First-principles data

At the r2SCAN+rVV10 level, NaLaTe2 [R-3m] shows a density of 5.05 g/cm³, an energy above competing phases of -40 meV/atom and a cohesive energy of 4.23 eV/atom.
At the r2SCAN+rVV10 level, Be$_{2}$BaSe$_{3}$ [Cmcm, orthorhombic] shows a density of 4.81 g/cm³, an energy above competing phases of 37 meV/atom and a cohesive energy of 4.41 eV/atom.
At the r2SCAN+rVV10 level, AlSrLi$_{3}$S$_{4}$ [I222, orthorhombic] shows a density of 2.53 g/cm³ and a cohesive energy of 4.17 eV/atom.
According to r2SCAN+rVV10, Ce2BiN2 [I4/mmm] has a density of 8.07 g/cm³, a cohesive energy of 5.67 eV/atom and a states at Fermi level of 0.216 per eV per atom.
At the r2SCAN+rVV10 level, Be3Ga7AlI16 [P1] shows a density of 4.43 g/cm³ and a cohesive energy of 2.68 eV/atom.
At the r²SCAN level, Pr2Ni3Ge5 [Ibam] shows a density of 7.89 g/cm³, an energy above competing phases of 12 meV/atom and a states at Fermi level of 0.30 per eV per atom.
At the r2SCAN+rVV10 level, InGaB$_{2}$O$_{6}$ [P312, trigonal] shows a density of 5.24 g/cm³, an energy above competing phases of 76 meV/atom and a cohesive energy of 5.84 eV/atom.
According to r²SCAN, Rh$_{2}$ZnTe$_{2}$ [P3m1, trigonal] has a density of 8.26 g/cm³, an energy above competing phases of 257 meV/atom, a cohesive energy of 3.58 eV/atom and a states at Fermi level of 0.73 per eV per atom.
In experiments on TaGa3Sr3Si2O14 (P321), the density is 5.12 g/cm³ (langasite type, single crystal, 298 K). At the r²SCAN level, langasite-type TaGa$_{3}$Sr$_{3}$Si$_{2}$O$_{14}$ shows a density of 5.11 g/cm³, an energy above competing phases of -19 meV/atom and a cohesive energy of 6.01 eV/atom.
At the r²SCAN level, LaPd2In [P63/mmc] shows a density of 8.76 g/cm³, an energy above competing phases of -9 meV/atom, a cohesive energy of 4.48 eV/atom and a states at Fermi level of 0.49 per eV per atom.
According to r²SCAN, HgBaRb$_{2}$F$_{6}$ [P2$_{1}$/c, monoclinic] has a density of 5.04 g/cm³, an energy above competing phases of 52 meV/atom and a cohesive energy of 3.80 eV/atom.
At the r²SCAN level, AcCuSi [P63/mmc] shows a density of 7.54 g/cm³, a cohesive energy of 4.62 eV/atom and a states at Fermi level of 0.296 per eV per atom.
According to r²SCAN, InPt$_{2}$Lu$_{5}$ [I4/mcm, tetragonal] has a density of 11.90 g/cm³, an energy above competing phases of 22 meV/atom, a cohesive energy of 5.33 eV/atom and a states at Fermi level of 0.97 per eV per atom.
According to r²SCAN, Sc$_{3}$Ca$_{2}$CO$_{4}$ [I4/mmm, tetragonal] (nonmagnetic calculation) has a density of 3.90 g/cm³, a cohesive energy of 6.28 eV/atom and a states at Fermi level of 0.154 per eV per atom.
At the r²SCAN level, Al$_{2}$Au$_{2}$Ba$_{3}$ [Immm, orthorhombic] shows a density of 6.28 g/cm³, a cohesive energy of 3.41 eV/atom and a states at Fermi level of 0.641 per eV per atom.
At the r²SCAN level, InScRb$_{2}$O$_{4}$ [Pm, monoclinic] shows a density of 5.41 g/cm³, an energy above competing phases of 46 meV/atom and a cohesive energy of 4.70 eV/atom.